{"compound": "Zr3GeO8 (001) surface", "space_group": "I-42m", "method": "r2SCAN meta-GGA", "H2O adsorption energy with the functional used in this calculation [eV]": -1.18}
{"compound": "zircon-type HfSiO4 (100) surface", "system": "slab: large", "method": "r²SCAN+rVV10", "H2O adsorption energy with the functional used in this calculation [eV]": -1.27}
{"compound": "CuIn2AsTe2 (100) surface", "space_group": "I-4m2", "method": "r²SCAN+rVV10", "H2O adsorption energy with the functional used in this calculation [eV]": -1.06}